Simulation summary

Q: What does r2SCAN+rVV10 give for Si₂H₆ adsorbed on the clean AlN(101̄0) surface (molecularly adsorbed at 1.08 per nm²) (remark: at best metastable, as a reacted form is lower in r2SCAN+rVV10)?
A: The distortion energy of the surface on adsorption is 0.06 eV, the adsorbate preparation energy is 0.15 eV, the interaction energy between the deformed adsorbate and the deformed surface is -1.06 eV and the nonlocal vdW term of the adsorption energy is -0.29 eV.

Q: What does hybrid DFT (HSE06) give for a vacancy of O in monoclinic HfO2 in P21/c (charge +1, spin 1/2, on the O site with 3 Hf at a mean 2.08 Å, about C1 symmetry, nucleus: Hf with 6 O at 2.03 to 2.22 Å, 3.44 Å from the atom with the most spin) (remark: hardly checked against measurements for such a metal; the orbital term is left out, and may be large; the isotropic part lacks core polarization)?
A: The smallest-magnitude principal value of the ¹⁷⁷Hf hyperfine tensor is 49.9 MHz, the hafnium-177 hyperfine interaction tensor eigenvalue with the middle absolute value is 53.6 MHz and the ¹⁷⁷Hf A-tensor eigenvalue of largest magnitude is 78.5 MHz.